First-principles data

Compound & Symmetry & System & Theory & Remark & Result \\
\hline
distorted cubic TaN(100) without adsorbates & - & F atom (bonded to Ta of the surface; F-surface Ta 1.88 Å) of reacted hexafluorobutadiene (split into C4F2 (on N and Ta) and 4 × F (on Ta)), adsorption density 0.65 nm⁻² & RPBE ΔSCF on r2SCAN+rVV10 geometries & not checked against measurements; the thin slab distorts; the surface is metastable, as it has a lower form; the slab is probably too thin, so it may be 0.4 eV off; other products may be lower & ΔE_B(F 1s) + Φ(adsorbate-free surface), relative to gaseous C4F6 F bonded to C at 1.31 Å -6.78 eV \\
alpha-SnO & P4/nmm & F on O's site next to a vacancy of Sn, charge -1, atom: F with 3 Sn at 2.27 to 2.34 Å and 4 O at 2.62 to 2.86 Å, part of the defect & r2SCAN ΔSCF & such values missed their lab check, which had only other elements & ΔE_B(F 1s) relative to F_O (q = +1) -0.81 eV; initial-state contribution to the F 1s core-level shift relative to substitutional F on the O site in charge state +1 -0.90 eV; final-state screening term in ΔE_B(F 1s) relative to F_O(q = +1) 0.09 eV \\
bare wurtzite ZnO(10-10) & - & F atom (in F4W; bonded to W; one of 3 alike) of the adsorbed product of the step WF5* → WF4* + F* (earlier: WF6 dissociates at its bond to F), coverage 0.75 per nm² & HSE06 ΔSCF on r2SCAN+rVV10 geometries & not checked against measurements; the product may have lower forms; less sure, as electrons probably drifted into a level that the hole pulls down & chemical shift ΔE_b of the fluorine 1s binding energy relative to fluorine bonded to tungsten in WF6 vapour -2.82 eV \\
(101) surface of α-cristobalite SiO2 with Si-CH3 groups at a coverage of 4.9 nm⁻² & - & F atom (bonded to C of the surface) of reacted ClF3 (split into ClF (with no bond to the surface), CH3F (with CH3 from the slab, with no bond to the surface) and F (on Si)), adsorption density 0.61 nm⁻² & HSE06 ΔSCF on r2SCAN+rVV10 geometries & not checked against measurements; other products may be lower & F 1s chemical shift referenced to gas-phase ClF3, mean of 3 F bonded to Cl -1.71 eV \\
clean monoclinic ZrO2(-111) surface & - & F atom (bonded to Cl) of intact adsorbed ClF3, adsorption density 0.75 nm⁻² & HSE06 ΔSCF on r2SCAN+rVV10 geometries & not checked against measurements; at best metastable, as a reacted form is lower; less sure, as electrons probably drifted into a level that the hole pulls down & F 1s CLS (ref. F bonded to Cl in ClF3 gas, heavy-neighbour distance 1.61 Å) -5.64 eV \\
bare monoclinic HfO2(001) & - & F atom (bonded to B, and to Hf of the surface; F-B 1.57 Å, F-surface Hf 2.08 Å) of intact adsorbed BF3, coverage 0.95 per nm² & r2SCAN ΔSCF on r2SCAN+rVV10 geometries & not checked against measurements; the surface is metastable, as it has a lower form; partly dissociated, with a bond stretched by over 18%; at best metastable, as a reacted form is lower; a bond of the surface opens & chemical shift ΔE_b of the fluorine 1s binding energy relative to fluorine bonded to boron in BF3 vapour -2.26 eV; initial-state contribution to the F 1s core-level shift relative to F bonded to B in gas-phase BF3 0.25 eV; final-state component ΔE_final of the F 1s shift from F bonded to B in BF3 gas -2.51 eV \\
MgO & Fm-3m & complex of B substituting for Mg and F substituting for O, charge +2, atom: F with 5 Mg at 2.08 to 2.20 Å, part of the defect & r2SCAN ΔSCF & such values missed their lab check, which had only other elements & ΔE_B(F 1s) relative to F_O (q = +1) -0.15 eV; initial-state contribution to the F 1s core-level shift relative to substitutional F on the O site in charge state +1 -0.26 eV; final-state screening term in ΔE_B(F 1s) relative to F_O(q = +1) 0.11 eV \\
clean (111) surface of aluminum & - & F atom (bonded to W; F-W 1.84 Å; one of 2 alike) of intact adsorbed WF6, adsorption density 0.91 nm⁻² & r2SCAN ΔSCF on r2SCAN+rVV10 geometries & not checked against measurements; partly dissociated, with a bond stretched by over 18%; at best metastable, as a reacted form is lower & BE(F 1s) + Φ(adsorbate-free surface) − BE(F 1s, F bonded to W in WF6 gas) -4.97 eV; F 1s BE shift, initial-state part (adsorbate-free surface WF added, reference: F bonded to W in gas-phase WF6) -1.72 eV; electronic relaxation part of the work-function-corrected fluorine 1s XPS shift vs. F attached to W in WF6 vapour (Φ of the adsorbate-free surface added) -3.25 eV \\
clean InP(110) & - & F atom (bonded to 2 In of the surface; one of 2 alike) of reacted ClF3 (split into Cl (on In and P), 2 × F (on In) and F (on P)), adsorption density 0.68 nm⁻² & HSE06 ΔSCF on r2SCAN+rVV10 geometries & not checked against measurements; other products may be lower & F 1s chemical shift referenced to gas-phase ClF3, mean of 3 F bonded to Cl -4.25 eV \\
wurtzite BeO & P63mc & F on O's site, charge -1, atom: F with 3 Be at 1.49 to 1.77 Å, part of the defect & PBEsol ΔSCF on r2SCAN geometries & such values missed their lab check, which had only other elements & ΔE_B(F 1s) relative to F_O (q = +1) -3.22 eV \\
ordered Hf0.5Zr0.5O2 & Pc & complex of F substituting for O and La substituting for Hf, polar orthorhombic phase, Hf and Zr in alternate (001) planes, charge -2, on the O site with 2 Zr at 2.04 to 2.16 Å and 1 Hf at 2.13 Å, atom: F with 2 Zr at 2.17 Å, 1 La at 2.47 Å and 5 O at 2.57 to 2.77 Å, part of the defect & r2SCAN ΔSCF & such values missed their lab check, which had only other elements & ΔE_B(F 1s) relative to F_O (q = +1) -0.71 eV; initial-state contribution to the F 1s core-level shift relative to substitutional F on the O site in charge state +1 -0.66 eV; final-state screening term in ΔE_B(F 1s) relative to F_O(q = +1) -0.05 eV \\
silicon (100) surface in the 2×1 reconstruction with one fluorine atom bonded to each dimer atom & - & F atom (bonded to Si of the surface; one of 3 alike) of reacted ClF3 (split into Cl (on Si) and 3 × F (on Si)), adsorption density 0.85 nm⁻² & PBEsol ΔSCF on r2SCAN+rVV10 geometries & not checked against measurements; other products may be lower & F 1s chemical shift referenced to gas-phase ClF3, mean of 3 F bonded to Cl -1.00 eV \\